Computed values

Within optB88-vdW//rev-vdW-DF2, the reaction Ti(CH3CH(CH3)O)2* + H* → Ti(CH3CH(CH3)O)* + CH3CH(CH3)OH* on Al-terminated γ-TiAl(110) (remark: this method puts whole depositions too far uphill) is found to have a reaction energy with each species adsorbed separately of 2.09 eV. Within rev-vdW-DF2, the reaction CH2C* + O* → CHC* + OH* on Mo(321) is found to have a C-H bond length in the transition state (breaking bond) of 1.59 Å, a H-O separation at the saddle point for the nascent bond of 1.30 Å, a rigid-slab imaginary frequency at the first-order saddle point, given as a positive number of 1448 cm-1, a net Bader charge of the adsorbate at the transition state of -2.24 e and a zero-point energy correction to the forward activation energy of -0.16 eV. An In atom (neighbours O at 2.06, 2.08, 2.14, 2.23, 2.30 and 2.32 Å; nearest metal Zn at 3.01 Å; 4.32 Å from the defect) at an O vacancy holding two H (charge +1; as two H on metals; the missing O was bonded to 4 Zn; nearest metals Zn at 1.8 Å, Zn at 2.1 Å, Zn at 2.5 Å, Zn at 2.8 Å and Ga at 3.4 Å) in amorphous In-Ga-Zn oxide (In:Ga:Zn = 1:3:6) was studied in HSE06 on r²SCAN geometries (remark: a learned potential made the glass; the structure isn't a minimum in HSE06; this form is never the stable one in HSE06), where its s-orbital spin population in the atom's PAW sphere equals -0.004 electrons, its p-electron spin moment of the atom within its PAW sphere equals -0.001 electrons and its d-projected spin population within the atomic PAW sphere equals 0.003 electrons. Within r²SCAN+rVV10, GaEt3 adsorbed on bare Ru(0001) (coverage 0.99 per nm², intact) (remark: at best metastable, as a reacted form is lower in r2SCAN+rVV10) is found to have a deformation energy of the substrate of 0.22 eV, a molecular deformation energy on adsorption of 0.64 eV, an interaction energy of adsorbate and substrate frozen in their adsorbed geometries of -3.18 eV and an E_c^nl contribution to E_ads of -0.94 eV. a freestanding (112)-oriented tetragonal HfO2 (P42/nmc) thin film with a thickness of 8 cation layers (indexed on a 3.6 × 3.6 × 5.2 Å cell, with 3 × (O added as a peroxide) on each face per 36 Å² cell) was studied in r²SCAN+rVV10 (remark: not checked against measurements; it may have no barrier to the lower form; only metastable), where its mean cation q_Bader (cation layer 1 from the surface, two-face average) equals 2.62 e, its mean cation q_Bader (cation layer 2 from the surface, two-face average) equals 2.64 e, its mean cation q_Bader (cation layer 3 from the surface, two-face average) equals 2.69 e and its mean cation q_Bader (cation layer 4 from the surface, two-face average) equals 2.67 e. Within transition-state theory on r²SCAN+rVV10 (no better than guessing on published processes), the initial uptake of tricarbonyl(trimethylenemethane)ruthenium after the inhibitor acetylacetone (enol) (100 Pa; a layer with a one-molecule gap in each cell wherever it stays) on model Cu native oxide (Cu2O(100), [μ-OH] = 5.6 nm⁻²) vs. a-SiO2 ([OH] = 4.1 nm⁻²) (precursor at 10 Pa) (remark: this method missed its lab check on sticking probabilities; first steps on ideal surfaces, not a film's selectivity; one patch of a glass that a learned potential made; the limits are for a further step that takes 1 s or no time; the reference surface relaxed to a lower form; the slab has a lower form; this approach missed its lab check on selectivity; uptake on oxidised Cu is rough) is found to have a lower bound of log10 of the oxidized-Cu-to-SiO2 uptake-rate ratio at 150 °C of -8.1, a lower bound of log10 of the oxidized-Cu-to-SiO2 uptake-rate ratio at 250 °C of -6.8, a lower bound of log10 of the oxidized-Cu-to-SiO2 uptake-rate ratio at 350 °C of -5.6, an upper bound of the log10 uptake-rate ratio of oxidised Cu to SiO2 at 150 °C of -3.7, an upper bound of the log10 uptake-rate ratio of oxidised Cu to SiO2 at 250 °C of -1.4 and an upper bound of the log10 uptake-rate ratio of oxidised Cu to SiO2 at 350 °C of 1.0. Within HISS, a regular As-As bond with added H near the interface of Al2O3 on As-terminated In0.5Ga0.5As(001) (1.2 Å into the In0.5Ga0.5As from interface 1, the upper As-terminated (001) face of In0.5Ga0.5As against Al2O3) (remark: one site in one model; shallow levels aren't counted; includes a wider rearrangement of the stack) is found to have a charge state stable throughout the band gap of In0.5Ga0.5As of 1 e. Within r²SCAN+rVV10, Al_W defect in a free-standing 2H-WSe2 monolayer (remark: a lower bound, as the guest's own compounds aren't counted; not checked against measurements) is found to have a formation energy in charge state 0, W-rich conditions, with Al in equilibrium with fcc Al of 2.35 eV and a formation energy in charge state 0, Se-rich conditions, with Al in equilibrium with fcc Al of 0.73 eV. Within RPBE, interstitial Pt in Pt2Al3 (P-3m1) (remark: the same calculation in r2SCAN missed its lab check on diffusion in compounds) is found to have an activation energy for migration within the ab plane of 1.97 eV and an activation enthalpy of diffusion perpendicular to c, ΔH_f + ΔH_m, at stoichiometry and 300 °C of 3.34 eV. An In atom (in ClIn; bonded to Cl, and to 2 Ru of the surface) of reacted InCl3 (split into ClIn (on Ru) and 2 × Cl (on Al and Ru)) on bare (110) face of RuAl (coverage 1.00 per nm²) was studied in PBEsol ΔSCF on r²SCAN+rVV10 geometries (remark: not checked against measurements; other products may be lower), where its In 3d5/2 BE shift from In with 3 bonded Cl neighbors in InCl3 vapor (WF of the adsorbate-free surface added) equals -4.51 eV. Within B2GP-PLYP-D3(BJ)//ωB97X-D3(BJ), the gas-phase ion-pair formation e⁻ + AlMe2(CH2Ph) → AlMe(CH2Ph)⁺ (rearranged) + CH3⁻ + e⁻ (remark: not checked against measurements) is found to have a thermochemical threshold at 0 K of 9.26 eV. the gas-phase reaction SeMe(NiPr2) → SeMe + NiPr2 was studied in a collision-limit estimate on r²SCAN-D4//PBE0-D3(BJ) (remark: not checked against measurements), where its log10 of the upper limit to the high-pressure-limit rate constant (s⁻¹) at 200 °C equals 0.5, its log10 of the upper limit to the high-pressure-limit rate constant (s⁻¹) at 300 °C equals 3.8 and its log10 of the upper limit to the high-pressure-limit rate constant (s⁻¹) at 400 °C equals 6.1. A Si-for-Al substitution (SiAl) in zinc blende aluminum monophosphide (F-43m, #216) (charge +1, no free-carrier scattering, 1e20 defects/cm³, 300 K, relaxation-time approximation) was studied in r²SCAN + T-matrix and Boltzmann transport (remark: this method missed its lab check on dopants that give free carriers; the defect's scattering is probably a little low), where its frequency at which the cumulative κ_L reaches 50% of its total equals 2.9 THz and its mean free path below which phonons carry 50% of the heat equals 220 nm. the gas-phase ion-pair formation e⁻ + SiH3(Me-amd) → SiH2(Me-amd)⁺ + H⁻ + e⁻ (Me-amd: N,N'-dimethylacetamidinato) was studied in ωB97M-V//ωB97X-D3(BJ) (remark: not checked against measurements), where its thermochemical threshold at 0 K equals 7.42 eV. An O-for-P substitution (OP) in ZB indium monophosphide (charge +1) was studied in DFT (r2SCAN), where its q_Bader(In) averaged over 4 atoms 2.3 Å from the defect center equals 0.95 e and its q_Bader(P) averaged over 11 atoms 4.1 Å from the defect center equals -0.82 e. Within HSE06 on r²SCAN geometries, an O atom (bonded to 2 In and 1 Ga; 3.45 Å from the defect) at an O vacancy holding one H (charge +1; as H on metal; the missing O was bonded to 3 In and 1 Ga; nearest metals In at 2.1 Å, Ga at 2.1 Å, In at 2.4 Å, In at 2.6 Å and In at 3.3 Å) in amorphous In-Ga oxide (In:Ga = 2:1) (remark: such values missed their lab check; a learned potential made the glass) is found to have a nuclear quadrupole coupling constant C_Q of ¹⁷O of 4.85 MHz. the reaction Ni(EtCp)* → Ni* + (EtCp)* on Si-terminated NiSi2(111) was studied in optB88-vdW//rev-vdW-DF2 (remark: the same calculation in rev-vdW-DF2 missed its lab check), where its E_a from the adsorbed reactant equals 0.67 eV. [Cu(SO4)2]³⁻(aq) (linear, singlet, ligand bound by 2 sulfuryl O; ligand, in any protonation state: sulfate) was studied in B3LYP-D4/C-PCM with no outer waters, where its zero-point energy (ZPE) equals 87.3 kJ/mol and its Cu coordination number equals 2. Within HSE06 on r²SCAN geometries, cadmium(II) telluride (F-43m, #216) (in shear on (111) along [1-10], other stresses relaxed) (remark: the same calculation in r2SCAN missed its lab check; a rough estimate, from a coarse k-mesh) is found to have an ideal shear strength (estimated at the r2SCAN peak strain) of 2.48 GPa. An H atom (neighbours In at 1.86 Å (which has 5 O), In at 1.88 Å (4 O); nearest O at 2.63 and 2.63 Å) at an O vacancy holding one H (charge +1; as H on metal; the missing O was bonded to 2 In and 1 Zn; nearest metals In at 2.1 Å, In at 2.1 Å, Zn at 2.3 Å, Ga at 2.9 Å and Zn at 3.1 Å) in InGaZnO4 (amorphous) was studied in HSE06 on r²SCAN geometries (remark: such values missed their lab check, which had only other elements; a learned potential made the glass; the structure isn't a minimum in HSE06), where its ²H quadrupole coupling constant C_Q equals 0.071 MHz and its asymmetry parameter of the nuclear quadrupole interaction equals 0.14. Within ωB97M-V//ωB97X-D3(BJ), the process e⁻ + GeF2(NH2) → GeF2⁻ + NH2 (DEA, gas phase) (remark: not checked against measurements) is found to have a thermochemical threshold at 0 K of 0.57 eV. A Cl atom (in Cl2Hf; bonded to Hf, and to Ti of the surface) of the adsorbed product of the step HfCl3* → HfCl2* + Cl* (earlier: HfCl4 dissociates at its bond to Cl) on clean (101)-oriented anatase-type TiO2 surface (coverage 0.86 per nm²) was studied in PBEsol ΔSCF on r²SCAN+rVV10 geometries (remark: its lab check passed, but had no case like this; the product may have lower forms), where its BE(Cl 2p3/2) relative to E_vac of the surface prior to adsorption (single-line experimental calibration) equals 204.27 eV. Within RPBE ΔSCF on r²SCAN+rVV10 geometries, an As atom (bonded to 3 H, and to Ti of the surface) of intact adsorbed AsH3 on bare C54-TiSi2(001) (coverage 0.64 per nm²) (remark: not checked against measurements; the thin slab distorts; the surface is metastable, as it has a lower form; at best metastable, as a reacted form is lower) is found to have an As 3d5/2 BE shift from As with 3 bonded H neighbors in AsH3 vapor (WF of the adsorbate-free surface added) of -2.32 eV. Within r²SCAN+rVV10 on rev-vdW-DF2 geometries, an ordered monolayer of the thiol C2H6S (R-SH → RS* + H*, R = ethyl, H* on a surface anion) on clean (0001) facet of α-phase Al2O3 (2.56 molecules per nm², 1 per cell) (remark: not checked against measurements) is found to have an average reaction energy per adsorbate (uncoated surface and gas as reference, negative = favourable) of -1.68 eV.